## SiH$_{3}$Cl on Cp-covered NiSi(111) (mixed Ni/Si termination, initially 1.9 Cp ligands per nm²), supercell area of 1.54 nm²
RPBE//rev-vdW-DF2 results
remark: the same calculation in rev-vdW-DF2 missed its lab check on clean surfaces; an adsorbed state may be short-lived; the clean surface's cell may differ in width; it binds differently on the clean surface
adsorption energy relative to that on the clean surface (positive = destabilized): 0.03 eV

## SiH4 adsorbed on Ru/Si-terminated CsCl-type RuSi(110) precovered with 7.2 Cl per nm², 0.97 nm² cell
rev-vdW-DF2 results
remark: this method missed its lab check on clean surfaces; the surface itself rearranges; the layer rearranges into a higher form than its reference, and a lower one may exist; an adsorbed state may be short-lived; it may split as it lands
adsorption energy relative to that on the clean surface (positive = destabilized): 0.60 eV

## MoF$_{6}$* on N(CH$_{3}$)$_{2}$-precovered Si-terminated t-MoSi$_{2}$(112) (3.2 N(CH$_{3}$)$_{2}$ per nm²), supercell area of 1.24 nm²
optB88-vdW//rev-vdW-DF2 results
remark: the same calculation in rev-vdW-DF2 missed its lab check on clean surfaces; a ligand has nearly left the adsorbed molecule
adsorption energy relative to that on the clean surface (positive = destabilized): -0.17 eV

## Ni(CH2CHCH2)Cp adsorbed on Si-terminated NiSi2(111) precovered with 15.6 Ni per nm², 1.15 nm² cell
optB88-vdW//rev-vdW-DF2 results
remark: the same calculation in rev-vdW-DF2 missed its lab check on clean surfaces; it binds differently on the clean surface
adsorption energy relative to that on the clean surface (positive = destabilized): -0.46 eV

## adsorbed N$_{2}$H$_{4}$ on a ruthenium (10$\bar{1}$5) surface already covered with 1.8 ethylbenzene molecules per square nanometer, 1.69 nm² cell, PhEt: ethylbenzene
rev-vdW-DF2 results
remark: this method missed its lab check on clean surfaces; the clean surface's cell may differ in width
adsorption energy relative to that on the clean surface (positive = destabilized): 0.61 eV

## H$_{2}$O$_{2}$ on Ir(111) with 2.5 Me-amd nm⁻² preadsorbed, 1.61 nm² cell, Me-amd: N,N'-dimethylacetamidinate
rev-vdW-DF2 results
remark: this method missed its lab check on clean surfaces; the clean surface's cell may differ in width; it binds differently on the clean surface
adsorption energy relative to that on the clean surface (positive = destabilized): -0.21 eV

## IrCl(CO)3 adsorbed on Si-terminated IrSi(011) (axes b < a < c) precovered with 7.6 CH3 per nm², 1.57 nm² cell
optB88-vdW//rev-vdW-DF2 results
remark: the same calculation in rev-vdW-DF2 missed its lab check on clean surfaces; an adsorbed state may be short-lived; it may split as it lands; it binds differently on the clean surface
adsorption energy relative to that on the clean surface (positive = destabilized): 2.21 eV

## N$_{2}$H$_{4}$ adsorbed on the (211) face of rhodium after preadsorption of 1.7 C5H4CH3 groups per nm², supercell area of 1.78 nm²
rev-vdW-DF2 results
remark: this method missed its lab check on clean surfaces; the layer has a lower arrangement that the search missed; the clean surface's cell may differ in width
adsorption energy relative to that on the clean surface (positive = destabilized): 0.27 eV